crystal & space group & system & theory & result \\
\hline
hexagonal ScHfB$_{4}$ & P6/mmm & (10-13) slab & r²SCAN & WF 4.0 eV \\
BaNi2P8 & Fm-3m & (310) surface, no spin & r²SCAN & WF 4.2 eV \\
LiIn2N2 & R-3m & - & r2SCAN+rVV10 & maximum local magnetic moment 0.24 μB; saturation magnetic polarisation J$_{s}$ 0.00 T; energetic preference for ferromagnetism over the lowest-lying alternative ordering -13.2 meV per magnetic atom \\
monoclinic CaV$_{2}$O$_{6}$ & C2/m & (1 1 1) slab & r²SCAN & surface energy per unit area 0.5 J m-2 \\